Computed values

According to PET-OMat-S (machine-learned potential), monoclinic CuV2Se4 (C2/m, No. 12) has a G_Hill of 28.42 GPa, a polycrystalline Young's modulus (Hill) of 70.09 GPa, a νH of 0.233, a longitudinal wave velocity of the polycrystalline aggregate of 3.619 km/s, a polycrystalline transverse sound velocity of 2.134 km/s and a θD from the mean sound velocity of 267.2 K.

According to MACE-MPA-0 (machine-learned potential), hexagonal WC (P-6m2) has a G_Hill of 255.9 GPa, a polycrystalline Young's modulus (Hill) of 655.1 GPa, an elastic stiffness c11 of 833.7 GPa, an elastic stiffness c12 of 306.1 GPa, an elastic stiffness c13 of 313.0 GPa and an elastic stiffness c33 of 942.7 GPa. As measured, it has a shear modulus of 274 GPa (δ-WC, hexagonal), a Young's modulus of 717 GPa (fiber or wire), a C11 of 720 GPa (single crystal), a C12 of 254 GPa (single crystal), a C13 of 267 GPa (single crystal) and a C33 of 972 GPa (single crystal).

According to SevenNet-0 (machine-learned potential), Ti3CrAl2C2 (P3m1) has a G_Hill of 60.29 GPa, a polycrystalline Young's modulus (Hill) of 159.7 GPa, an elastic stiffness c11 of 244.8 GPa, an elastic stiffness c12 of 120.3 GPa, an elastic stiffness c13 of 106.0 GPa and an elastic stiffness c33 of 214.1 GPa.

According to SevenNet-0 (machine-learned potential), monoclinic NbSn3S5Se3 (Cm, No. 8) has a G_Hill of 12.84 GPa, a polycrystalline Young's modulus (Hill) of 33.22 GPa, a νH of 0.294, a longitudinal wave velocity of the polycrystalline aggregate of 3.078 km/s, a polycrystalline transverse sound velocity of 1.664 km/s and a θD from the mean sound velocity of 188.4 K.

At the SevenNet-l3i5 (machine-learned potential) level, trigonal SrMg5Bi4 (P-3m1, No. 164) shows a G_Hill of 6.49 GPa, a polycrystalline Young's modulus (Hill) of 18.34 GPa, an elastic stiffness c11 of 43.59 GPa, an elastic stiffness c12 of 34.05 GPa, an elastic stiffness c13 of 26.97 GPa and an elastic stiffness c33 of 50.68 GPa.

At the PBEsol level, orthorhombic InAl4N5 (Imm2, No. 44) shows a G_Hill of 102.2 GPa, a polycrystalline Young's modulus (Hill) of 259.3 GPa, a νH of 0.268, a Vickers hardness predicted by an empirical model of 15.44 GPa and a longitudinal wave velocity of the polycrystalline aggregate of 8.669 km/s.

According to PET-OMat-S (machine-learned potential), tetragonal Nb3Cr2 (P4/mmm, No. 123) has a G_Hill of 32.18 GPa, a polycrystalline Young's modulus (Hill) of 91.43 GPa, an elastic stiffness c11 of 299.8 GPa, an elastic stiffness c12 of 143.2 GPa, an elastic stiffness c13 of 136.6 GPa and an elastic stiffness c33 of 292.5 GPa.

At the PBEsol level, tetragonal CaAg6Sb2 (P4/mmm, No. 123) (remark: doubtful) shows a G_Hill of 21.37 GPa, a polycrystalline Young's modulus (Hill) of 58.57 GPa, an elastic stiffness c11 of 100.4 GPa, an elastic stiffness c33 of 122.3 GPa, a νH of 0.370 and a longitudinal wave velocity of the polycrystalline aggregate of 3.538 km/s.

At the r2SCAN level, rhombohedral ZnAl4As4Te (R3m, No. 160) (on the lattice of ZnAl4As4Se) shows a G_Hill of 40.56 GPa, a polycrystalline Young's modulus (Hill) of 104.8 GPa, an elastic stiffness c11 of 147.5 GPa, an elastic stiffness c12 of 56.91 GPa and an elastic stiffness c13 of 48.42 GPa.

At the PET-OMAD-S (machine-learned potential) level, hexagonal Ta4ZnTlC2 (P-6m2, No. 187) shows a G_Hill of 85.93 GPa, a polycrystalline Young's modulus (Hill) of 221.1 GPa, an elastic stiffness c11 of 278.5 GPa, an elastic stiffness c12 of 107.1 GPa, an elastic stiffness c13 of 128.4 GPa and an elastic stiffness c33 of 268.8 GPa.

At the PET-OMat-S (machine-learned potential) level, tetragonal FeCoNi6 (P4/mmm, No. 123) shows a G_Hill of 93.13 GPa, a polycrystalline Young's modulus (Hill) of 236.9 GPa, an elastic stiffness c11 of 325.7 GPa, an elastic stiffness c12 of 59.19 GPa, an elastic stiffness c13 of 135.1 GPa and an elastic stiffness c33 of 247.4 GPa.

According to SevenNet-l3i5 (machine-learned potential), LaCu (P63/mmc) (remark: doubtful: it relaxed to a cell whose proportions differ from the given one's by over 8%) has a G_Hill of 11.77 GPa, a polycrystalline Young's modulus (Hill) of 32.48 GPa, an elastic stiffness c11 of 65.99 GPa, an elastic stiffness c12 of 44.51 GPa, an elastic stiffness c13 of 32.63 GPa and an elastic stiffness c33 of 59.30 GPa.